Computed values

[DFT-r2SCAN] ScRhCuAu [Pmmm, orthorhombic]: average Bader volume of Sc = 9.6 Å³, average Bader volume of Rh = 18.3 Å³, average Bader volume of Cu = 12.7 Å³, average Bader volume of Au = 20.3 Å³